When titanium substituting for nickel at the Σ9 (221)[1-10] symmetric tilt grain boundary in CsCl-type NiAl (area per solute atom of 0.74 nm²) is calculated with DFT-r2SCAN (remark: not checked against measurements; the cut leaves faces that lie above the crystal's plain ones), the Rice-Wang change in cleavage work per impurity atom (negative when embrittling), impurity left in place on cleavage is -0.32 eV, the ΔW_sep (solute at its as-cleaved surface site) is -0.07 J/m² and the free surface segregation energy E_seg (bulk NiAl substitutional reference, solute not moved from its as-cleaved site, exothermic negative) is -1.55 eV. We ran DFT-r2SCAN on the H_i–V_Al pair in α-alumina (lowest-energy configuration for each charge state) (remark: the spin is unsure; the supercell may bias an open shell's anisotropy; not checked against measurements) and found that its strain derivative of the formation energy in charge state 0 under tensile biaxial strain in the (001) plane is -33 meV/%, its rate of change of the formation energy with uniaxial-stress tensile strain along [100], q = 0, lowest value over orientations is -21 meV/% and its maximum ∂E_form/∂ε over orientations, uniaxial tension along [100] with lateral relaxation, charge state 0 is 5 meV/%. When an O vacancy holding one H (charge 0; as H on metal; the missing O was bonded to 3 Ga; nearest metals Ga at 1.6 Å, Ga at 1.8 Å, Ga at 2.0 Å, Ga at 3.2 Å and Ga at 3.4 Å) in amorphous-phase Ga2O3 is calculated with DFT-HSE06 (remark: not checked against measurements; a learned potential made the glass), the excess energy over the mean of the next higher and next lower charge states (positive means never the ground state) is 0.74 eV. When the band of the C-C stretch of CH bonded to two C and Ru (the higher in wavenumber of 2 such; 2 modes per cell) at the reacting site after the step O-H* + RuCp2 → O-Ru(C5H5)* + CpH on α-cristobalite SiO2(101) with 4.9 single silanols per nm² (1.6 nm² cell) is calculated with rev-vdW-DF2 (remark: not checked against measurements; the product may have lower forms), the IR intensity per cell with the field normal to the surface is 0.7 km/mol. When the reaction HfCp2Me2 → Hf(C5H5)2Me* + Me* (with further changes of bonds; HfCp2Me2 = bis(cyclopentadienyl)dimethylhafnium) on bare C54-TiSi2(001) (1.57 nm² cell) is calculated with rev-vdW-DF2//r2SCAN+rVV10 (remark: r2SCAN+rVV10 missed its lab check on barriers; a lower path may exist; the slab has a lower form), the energy of the transition state with respect to the separated reactants is -0.76 eV. We ran DFT-HSE06 on wz-Ga0.75Sc0.25N with a cation-site In concentration of 8.33% (σ = 0, single SQS configuration, Ga32Sc12In4N48) (remark: not checked against measurements) and found that its c-axis longitudinal acoustic velocity with piezoelectric stiffening is 7.20 km/s. We ran PBE0-D3(BJ)//ωB97X-D3(BJ) on gaseous IrO2I (name: iododioxoiridium) (remark: not checked against measurements) and found that its ionisation energy (vertical) is 9.68 eV, its adiabatic ionisation energy is 9.63 eV and its adiabatic electron affinity (AEA) is 2.58 eV. We ran DFT-HSE06 on hexagonal Al3Zr3C5 (P6_3/mmc) (r2SCAN-relaxed structure) and found that its average Fermi velocity is 9.31 ×10⁵ m/s. When scission of surface-bound CH3NH into surface-bound CH3 and NH on the Al/Co termination of CoAl(110) is calculated with optB88-vdW//rev-vdW-DF2 (remark: not checked against measurements), the reaction energy with each species adsorbed separately is -0.56 eV. We ran detailed balance with unit sticking on r2SCAN+rVV10//rev-vdW-DF2 on CH3OH adsorbed on Si-terminated hexagonal MoSi2(10-11) (remark: the same calculation in rev-vdW-DF2 missed its lab check on binding energies) and found that its log10 of the desorption rate constant in s⁻¹ at 200 °C is 9.3, its log10 of the desorption rate constant in s⁻¹ at 300 °C is 10.5 and its log10 of the desorption rate constant in s⁻¹ at 400 °C is 11.3. We ran r2SCAN-D4//ωB97X-D3(BJ) on gaseous nPr (name: propyl radical) (remark: this method's mean absolute error is over its lab check's limit; the ion is at best metastable) and found that its adiabatic electron affinity (AEA) is -0.21 eV. We ran PBE0-D3(BJ)//ωB97X-D3(BJ) on the gas-phase dissociative ionization e⁻ + GeEtCl3 → GeCl3⁺ + C2H5 + 2 e⁻ (remark: not checked against measurements) and found that its thermochemical threshold E_th(0 K) is 11.65 eV. When the 10-cation-layer free-standing (110) slab of NaCl-type MgO (Fm-3m) (biaxial strain ε = +2%, bare surfaces) is calculated with r2SCAN+rVV10 (remark: not checked against measurements), the E_surf (mean of both faces, relative to the equally strained crystal) is 2.6 J/m², the energy relative to the bulk rock salt (Fm-3m) phase without strain is 442 meV per cation, the energy of the equally strained crystal that it was cut from relative to the bulk rock salt (Fm-3m) phase without strain is 18.4 meV per cation and the abs. face-to-face vacuum-level offset is 0.00 eV. When a Ga atom (bonded to 4 O; to 5 O without the defect; 2.21 Å from the defect) at an O vacancy holding one H (charge +1; as H on metal; the missing O was bonded to 2 In and 2 Ga; nearest metals Ga at 1.8 Å, Ga at 2.2 Å, In at 2.3 Å, In at 2.7 Å and Ga at 3.5 Å) in amorphous In-Ga oxide (In:Ga = 1:2) is calculated with LAK on r2SCAN geometries (remark: such values missed their lab check; a learned potential made the glass; includes a lasting rearrangement of the glass; the sign means little, as η is near 1), the ⁷¹Ga quadrupole coupling constant (C_Q) is 13.9 MHz. We ran DFT-r2SCAN on a Ga atom (bonded to 4 O; to 5 O without the defect; 3.13 Å from the defect) at an O vacancy (charge +2; the missing O was bonded to 2 Ga and 1 Zn; nearest metals Zn at 2.6 Å, Ga at 2.9 Å, Ga at 3.0 Å, Ga at 3.1 Å and Ga at 3.2 Å) in a-Ga-Zn-O (cation ratio Ga:Zn = 2:1) (remark: not checked against measurements; a learned potential made the glass; without the cell's charged background, about 0.2 eV higher per unit of positive charge; with the core hole its sign may differ) and found that its initial-state ΔBE(Ga 1s) vs. the Ga mean in the defect-free film is -0.03 eV and its Ga 1s binding energy shift in the initial-state approximation, relative to the same atom without the defect is 0.43 eV. We ran r2SCAN+rVV10//rev-vdW-DF2 on Ru(PhEt)(chd) adsorbed on Ru(0001) precovered with 3.8 NH per nm² (1.59 nm² cell, PhEt: ethylbenzene, chd: 1,3-cyclohexadiene) (remark: the same calculation in rev-vdW-DF2 missed its lab check on clean surfaces) and found that its E_ads (negative if bound) is -1.73 eV and its ΔE_ads relative to the clean surface (positive = weaker adsorption) is 0.66 eV. When ReBe2 (P63/mmc) is calculated with DFT-r2SCAN (remark: not checked against measurements), the ballistic conductance per unit area across the (0001) plane is 0.880 ×10¹⁵ S/m², the ballistic conductance per unit area across the (10-10) plane is 0.705 ×10¹⁵ S/m², the ballistic conductance per unit area across the (11-20) plane is 0.705 ×10¹⁵ S/m², the ballistic conductance per unit area across the (10-11) plane is 0.765 ×10¹⁵ S/m² and the direction-averaged specific Sharvin conductance is 0.785 ×10¹⁵ S/m². We ran r2SCAN with semicore states on a Ga atom (bonded to 4 O at 1.81 to 1.87 Å) in amorphous In-Ga-Zn oxide (In:Ga:Zn = 5:1:6) (defect-free, quenched sample 1) (remark: such values missed their lab check; a learned potential made the glass; the sign means little, as η is near 1) and found that its ⁷¹Ga quadrupole coupling constant (C_Q) is -13.6 MHz. When a C atom (bonded to 3 H and C) of intact adsorbed butanal on amorphous HfO2 surface at a coverage of 6.7 OH per nm² (areal coverage of 0.84 per square nanometer) is calculated with r2SCAN ΔSCF on r2SCAN+rVV10 geometries (remark: its lab check passed, but had no case like this; one small patch, and a learned potential made the glass; a bond of the surface opens), the C 1s binding energy (referenced to the vacuum level of the adsorbate-free surface, calibrated to one measured line) is 289.65 eV. When the gas-phase reaction Hf(CH3)2Cp2 + SiH(NH2)3 → HfH(CH3)Cp2 + Si(CH3)(NH2)3 (second reactant: a molecular model of a hydride on nitride; surface modeled: silicon nitride) is calculated with ωB97M-V//ωB97X-D3(BJ), the Eckart κ(T) for the highest transition state at T = 100 °C is 1, the Eckart κ(T) for the highest transition state at T = 200 °C is 1, the Eckart κ(T) for the highest transition state at T = 300 °C is 1 and the Eckart κ(T) for the highest transition state at T = 400 °C is 1. When an O atom (bonded to 3 Ga; 3.35 Å from the defect) at an O vacancy (charge +2; the missing O was bonded to 1 In, 1 Ga and 1 Zn; nearest metals In at 2.3 Å, Zn at 2.4 Å, Ga at 2.7 Å, Zn at 2.9 Å and Zn at 3.5 Å) in amorphous InGaZnO4 of low density (4.75 g/cm³) is calculated with HSE06 on r2SCAN geometries (remark: such values missed their lab check; a learned potential made the glass; includes a lasting rearrangement of the glass), the ¹⁷O quadrupole coupling constant (C_Q) is 2.86 MHz. We ran rev-vdW-DF2 on r2SCAN+rVV10 geometries on single Co atom on suspended single-layer 1H-MoTe2 with one V_Te in the top face (remark: not checked against measurements; assumes that the spin changes freely) and found that its E_b(top→bottom) through the sheet, referenced to the landing site is 2.88 eV. When gaseous PMe2 (name: dimethylphosphorus) is calculated with ωB97M-V without VV10//ωB97X-D3(BJ) (remark: not checked against measurements), the orientationally averaged static electronic polarizability is 8.19 Å3. We ran DFT-HSE06 on an O vacancy near the (0001)-oriented 4H-SiC/Al2O3 interface (Al2O3/4H-SiC interface #2 (C-face, (000-1)), 4.3 Å on the amorphous Al2O3 side, bonded to 3 Al) (remark: one site in one model; not converged with the cell's size; a lower structure may be missing; this method missed its lab check) and found that its thermodynamic transition level ε(+2/0) relative to the 4H-SiC valence band maximum is 1.52 eV, its +2/0 transition level below the CBM of 4H-SiC is 1.61 eV, its +2/0 trap level above the valence band edge of amorphous Al2O3 is 3.58 eV and its trap depth below the conduction band of amorphous Al2O3, +2/0 transition is 1.86 eV. When a Sb atom (bonded to 3 Cl, and to Cu of the surface) of intact adsorbed SbCl3 on bare (111)-oriented copper surface (areal coverage of 1.14 per square nanometer) is calculated with PBEsol ΔSCF on r2SCAN+rVV10 geometries (remark: its lab check passed, but had no case like this; its calibration, in a metal, may not carry over; at best metastable, as a reacted form is lower), the E_B(Sb 3d5/2) (E_F = 0, calibrated to one experimental line) is 529.57 eV. When a neutral Ne atom interacting with a neutral V atom in vacuum (putative electronic ground state) is calculated with scalar-relativistic r2SCAN, the E(HOMO) at a distance of 0.9 Å is -3.97 eV, the E(HOMO) at a distance of 1 Å is -3.40 eV, the E(HOMO) at a distance of 1.1 Å is -3.55 eV, the E(HOMO) at a distance of 1.2 Å is -3.64 eV, the E(HOMO) at a distance of 1.3 Å is -2.49 eV and the E(HOMO) at a distance of 1.4 Å is -2.50 eV. We ran DFT-HSE06 on Si on W's site in free-standing monolayer 2H-WSe2 (remark: the spin is unsure; such sites, shapes and spins missed their lab check) and found that its spin magnetic moment per supercell, charge state 0 is 2 μ_B. We ran optB88-vdW//PBE0-D3(BJ) on the gas-phase reaction cyclo[C(CH2CH3)(SiCl3)CHCHCHCH] → EtCp + SiCl3 (remark: not checked against measurements) and found that its enthalpy of reaction at 298 K is 269.6 kJ mol⁻¹. When an isolated slab with 8 metal-atom layers built from bulk P21/c Hf0.5Zr0.5O2 in the (011) orientation (lateral cell dimensions optimized, areas counted as cut, Hf and Zr on alternating atomic planes, nothing adsorbed) is calculated with one-shot HSE06 on r2SCAN+rVV10 orbitals and geometries (remark: not checked against measurements; the k-mesh can miss a band edge), the mean IE of the two faces is 7.16 eV, the mean of the top- and bottom-surface EAs is 1.69 eV and the computed band gap E_g (counting any surface states) is 5.5 eV. We ran r2SCAN+rVV10 on HF adsorbed on bare Mo(110) (coverage 0.89 per nm², intact) (remark: at best metastable, as a reacted form is lower in r2SCAN+rVV10) and found that its shortest adsorbate–surface F–Mo distance is 2.40 Å and its maximum change in F–H bond length upon adsorption is 0.038 Å. When the gas-phase reaction ZnH(hmds) → Zn + SiMe3(NHSiMe3) (hmds: bis(trimethylsilyl)amido) is calculated with ωB97M(2)//PBE0-D3(BJ) (remark: not checked against measurements), the enthalpy of reaction at 298 K is 38.0 kJ mol⁻¹. When D022 niobium trialuminide (TiAl3 prototype, Pearson symbol tI8) is calculated with DFT-r2SCAN (remark: not checked against measurements), the A_FS (sum of spin-up and spin-down) is 3.94 Å⁻², the average Fermi velocity is 4.25 ×10⁵ m/s and the density of states at the Fermi level is 0.143 states/(eV atom).